Compound & Case & Functional & Remark & Result \\
\hline
As vacancy near the interface of Al$_2$O$_3$ on As-terminated GaAs(001) & 0.7 Å into the GaAs from interface 1, the upper As-terminated (001) face of GaAs against Al2O3 & HSE06 & one site in one model; one charge is only metastable; includes a wider rearrangement of the stack; the defect moves or rebonds away from this site; the carrier is trapped on other atoms nearby; this method missed its lab check & E(-1/-2) − E$_V$, with E$_V$ of GaAs 1.57 eV \\
V_O near the HfO$_2$/GaAs(001) interface (Ga-terminated GaAs) & 2.3 Å into the amorphous HfO2 from interface 2, the lower cation-terminated (001) face of GaAs against HfO2, at a site bonded to 3 Hf & r2SCAN & one site in one model; one charge is only metastable; the defect moves or rebonds away from this site; not converged with the cell's size; a lower structure may be missing; the same calculation in HSE06 missed its lab check & E(+2/0) − E$_V$, with E$_V$ of GaAs 2.10 eV \\